{"compound": "monoclinic Dy3SbO3", "space_group": "#12", "method": "r²SCAN", "elastic constant (C46) [GPa]": 1.9}